Formula, Case, Functional, Remark, Result
gaseous GaH(NMe2)2, name: bis(dimethylamido)hydridogallium, binary-encounter-Bethe (BEB) theory on Hartree-Fock orbitals with an ωB97M-V threshold, not checked against measurements, "k_ion (Maxwellian electrons, kBT = 2 eV) 6.6e-16 m³/s; k_ion (Maxwellian electrons, kBT = 3 eV) 4.3e-15 m³/s; k_ion (Maxwellian electrons, kBT = 5 eV) 2.5e-14 m³/s; k_ion (Maxwellian electrons, kBT = 10 eV) 1.3e-13 m³/s"
gas-phase reaction RhI → Rh + I, -, CCSD(T)//PBE0-D3(BJ), not checked against measurements; spin-orbit coupling is treated only roughly; a ground state's spin is unsure; the program warned about an electronic state, bond dissociation enthalpy at 298 K 296.8 kJ mol⁻¹
"hydrogenated amorphous carbon (a-C:H, 36 at.% H, C96H54 cell)", "one Ne atom, at one supercell's bottleneck, with a closest Ne–H contact of 1.85 Å and its centre 1.65 Å from the nearest atom of the empty host", r2SCAN+rVV10, not checked against measurements; the glass is a bond-switching model, "permeation activation energy EP (maximum along the most favorable pathway through the glass, measured from the free gas) 0.78 eV; migration energy Em (deepest site to the peak of the lowest-barrier path across the glass) 0.92 eV; ΔZPE (permeation barrier) 0.03 eV"
gas-phase DEA reaction CF2I2 + e⁻ → CFI2⁻ + F, -, CCSD(T)//ωB97X-D3(BJ), not checked against measurements, reaction threshold energy from thermochemistry at 0 K 2.17 eV